Simulation summary

We ran DFT-r2SCAN on ZrPdAgIn [F-43m, #216] and found that its net magnetic moment is 0.00 μB per atom. We ran r²SCAN+D4 on C2N2S2 [C2/c, #15] and found that its density is 1.75 g/cm³ and its energy above competing phases is 565 meV/atom.